Calculations on Au₈GaGe₂ (P2/m, No. 10) with r²SCAN yield an absorption cross section per unit volume of a small sphere in water from 400 to 700 nm of 18 μm²/μm³ and an absorption cross section per unit volume of a small sphere in water from 700 to 1350 nm of 2.8 μm²/μm³. With r²SCAN, we obtain for AgAu3ZnGa (P21/m) an absorption cross section per unit volume of a small sphere in water from 400 to 700 nm of 16 μm²/μm³ and an absorption cross section per unit volume of a small sphere in water from 700 to 1350 nm of 2.2 μm²/μm³. With r²SCAN, we obtain for CaSc₃In₄ (R-3m, No. 166) an absorption cross section per unit volume of a small sphere in water from 400 to 700 nm of 15 μm²/μm³ and an absorption cross section per unit volume of a small sphere in water from 700 to 1350 nm of 5.0 μm²/μm³. With r²SCAN, we obtain for Fe₆CoRu (R-3m, No. 166) an absorption cross section per unit volume of a small sphere in water from 400 to 700 nm of 13 μm²/μm³ and an absorption cross section per unit volume of a small sphere in water from 700 to 1350 nm of 3.7 μm²/μm³. With r²SCAN, we obtain for CuZnSe₂ (Cm, No. 8) an absorption cross section per unit volume of a small sphere in water from 400 to 700 nm of 12 μm²/μm³ and an absorption cross section per unit volume of a small sphere in water from 700 to 1350 nm of 30 μm²/μm³. Calculations on Sc₄Co₃Au (P4/mmm, No. 123) with r²SCAN yield an absorption cross section per unit volume of a small sphere in water from 400 to 700 nm of 14 μm²/μm³ and an absorption cross section per unit volume of a small sphere in water from 700 to 1350 nm of 8.5 μm²/μm³. Calculations on Ti₂CSb (R-3m, No. 166) with r²SCAN yield an absorption cross section per unit volume of a small sphere in water from 400 to 700 nm of 17 μm²/μm³ and an absorption cross section per unit volume of a small sphere in water from 700 to 1350 nm of 5.7 μm²/μm³. Calculations on Cu3TiTe4 (P-43m) with r2SCAN+rVV10 yield an absorption cross section per unit volume of a small sphere in water from 400 to 700 nm of 12 μm²/μm³ and an absorption cross section per unit volume of a small sphere in water from 700 to 1350 nm of 3.9 μm²/μm³.